{"compound": "SnGe4SSe4", "space_group": "Cm", "system": "neutral selenium vacancy (site 4 of 4), supercell size: 30 atoms", "method": "PBEsol", "mean radial shift ⟨Δr⟩ of the defect's first neighbours (negative if inward) [Å]": -0.386, "greatest distance moved by any host atom [Å]": 0.552}
{"compound": "(001)-oriented GaBiO3 surface", "space_group": "P2_1/c", "system": "thickness t = 7.5 Å", "method": "r2SCAN", "theoretical E_gap [eV]": 3.63}
{"compound": "TiZrBa2O6", "space_group": "P4mm", "system": "tantalum-on-zirconium substitution, site fraction 1/4", "method": "HSE06", "remark": "doubtful", "net spin magnetic moment per cell [μ_B]": 0.250, "largest local spin magnetic moment μ_spin [μ_B]": 0.042}
{"compound": "ZrMgO3", "space_group": "R-3", "system": "gallium-on-magnesium substitution, site fraction 1/8", "method": "HSE06", "theoretical max. energy gap near E_F [eV]": 5.625, "theoretical HOMO-LUMO gap [eV]": 0.000}
{"compound": "MgPd4Sn2", "space_group": "R-3m", "method": "HISS", "theoretical E_gap [eV]": 0.00}
{"compound": "CsCaSbCl6", "space_group": "P312", "system": "Pb substituting for Sb, 16.7% Pb", "method": "HSE06", "remark": "doubtful: the k-mesh, or the interpolation on it, may be too coarse", "theoretical max. energy gap near E_F [eV]": 4.042, "theoretical HOMO-LUMO gap [eV]": 0.091}
{"compound": "Co2Cr2C", "space_group": "C2/m", "method": "PBEsol", "DOS within ~0.4 eV of E_F [states/eV per atom]": 1.209, "degree of spin polarisation around E_F [%]": -15.54, "largest local spin magnetic moment μ_spin [μ_B]": 1.341}
{"compound": "Al4Ga3AuBa2", "space_group": "P-4m2", "system": "strontium-on-barium substitution, site fraction 1/8", "method": "PBEsol", "substitution energy E_sub [eV]": 0.04}
{"compound": "La2ZnSi", "space_group": "P21/m", "system": "(010) surface, 6.2 Å film", "method": "r²SCAN+SOC", "DOS within ~0.2 eV of E_F [states/eV per atom]": 0.945}
{"compound": "Co4WMoNb2Ta4", "space_group": "Amm2", "method": "MACE-MPA-0 (machine-learned potential)", "average volume per atom [Å3/atom]": 15.2}
{"compound": "(001)-oriented Zn2Mo3N surface", "space_group": "P4_132", "system": "thickness t = 10.1 Å", "method": "PBEsol", "surface energy γ [J/m2]": 2.69}
{"compound": "Ga7P6Sb", "space_group": "R3m", "method": "HSE06", "theoretical max. energy gap near E_F [eV]": 0.647, "theoretical HOMO-LUMO gap [eV]": 0.647}
{"compound": "CdZnGe2N4", "space_group": "Pc", "method": "SevenNet-0 (machine-learned potential)", "bulk modulus K [GPa]": 149}
{"compound": "Pd3RhSc4", "space_group": "P4/mmm", "method": "PET-MAD-S 1.6 (machine-learned potential)", "average volume per atom [Å3/atom]": 17.5}
{"compound": "(100)-oriented NiLaSrO4 surface", "space_group": "I4mm", "system": "thickness t = 3.8 Å", "method": "HSE06", "largest local spin magnetic moment μ_spin [μ_B]": 0.901}
{"compound": "Sb4O5Br2", "space_group": "P2_1/c", "system": "neutral bromine vacancy, 44-atom host supercell, chemical potentials taken from the elemental phases", "method": "r2SCAN", "formation energy E_f [eV]": 2.71}
{"compound": "V3N2", "space_group": "R-3c", "system": "neutral N vacancy, 40-atom cell, V-rich", "method": "HSE06", "remark": "doubtful: it includes the strain energy of another functional's geometry", "formation energy E_f [eV]": -0.36}
{"compound": "NiCu3PtNb", "space_group": "R3m", "method": "PBEsol", "ΔH_mix relative to NbPtCu4 (F-43m) and NbPtNi4 (F-43m) [meV/atom]": -4.242}
{"compound": "Sc6As4TeS", "space_group": "C2/m", "method": "r2SCAN", "polycrystalline shear wave velocity [km s⁻¹]": 3.534, "elastic Debye temperature θ_D [K]": 423.1}
{"compound": "(110)-oriented Y5SbBi4 surface", "space_group": "I4/m", "system": "thickness t = 13.9 Å", "method": "PBEsol", "DOS within ~0.2 eV of E_F [states/eV per atom]": 0.152}
{"compound": "AlW2Ti2C3", "space_group": "P-6m2", "method": "PBEsol", "DOS within ~0.4 eV of E_F [states/eV per atom]": 0.507, "polycrystalline shear modulus in the Voigt-Reuss-Hill approximation [GPa]": 136.1, "VRH Young's modulus [GPa]": 338.6, "elastic tensor component C11 [GPa]": 404.5, "elastic tensor component C12 [GPa]": 115.6, "elastic tensor component C13 [GPa]": 142.0}
{"compound": "Ni6HfSi6", "space_group": "P6/mmm", "method": "PBEsol", "formation energy from the elements [eV atom⁻¹]": -0.64}
{"compound": "Fe5Co4", "space_group": "I4/mmm", "system": "(110) surface, 11.9 Å film", "method": "PBEsol", "DOS within ~0.2 eV of E_F [states/eV per atom]": 0.825, "degree of spin polarisation around E_F [%]": -56.76, "largest local spin magnetic moment μ_spin [μ_B]": 2.772}
{"compound": "MoSiGe", "space_group": "P3_212", "method": "r2SCAN", "formation energy from the elements [eV atom⁻¹]": -0.21}
{"compound": "CoFe5Mn2", "space_group": "P-6m2", "method": "r2SCAN", "DOS within ~0.2 eV of E_F [states/eV per atom]": 0.915, "degree of spin polarisation around E_F [%]": -68.00}
{"compound": "Ga6Cu4Y", "space_group": "P-6m2", "system": "silicon-on-gallium substitution (12-fold site), 16.7% Si doping", "method": "rMGGAC", "remark": "doubtful: the run may have ended in a false, metastable or unconverged electronic or spin state", "DOS within ~0.4 eV of E_F [states/eV per atom]": 0.282}
{"compound": "ReSc6O12", "space_group": "R-3", "method": "HSE06", "net magnetic moment μ [Bohr magnetons per atom]": 0.05}
{"compound": "FeY6Sb2", "space_group": "P-62m", "method": "r2SCAN", "DOS within ~0.4 eV of E_F [states/eV per atom]": 0.817, "degree of spin polarisation around E_F [%]": -10.80, "largest local spin magnetic moment μ_spin [μ_B]": 2.481}
{"compound": "B11 AgTi", "system": "indium-on-silver substitution, site fraction 1/16", "method": "r2SCAN", "substitution energy E_sub [eV]": -0.22}
{"compound": "(100)-oriented LiNa2PSe4 surface", "space_group": "I-4", "system": "thickness t = 10.7 Å", "method": "AM05", "remark": "doubtful: it includes the strain energy of another functional's geometry", "surface energy γ [J/m2]": 0.20}
{"compound": "(11-20)-oriented SnSrTeO6 surface", "space_group": "P312", "system": "thickness t = 5.3 Å", "method": "r2SCAN", "ionisation energy [eV]": 6.43}
{"compound": "SnS", "space_group": "P212121", "system": "(001) surface, 19.4 Å film", "measured": "SnS (Pnma): ionisation energy 4.71 eV (single crystal, 300 K, XPS)", "method": "HISS", "remark": "doubtful: the cells may differ in a second way, such as a distortion that only some of them made, so their differences needn't come from the stated change", "ionisation energy [eV]": 4.75}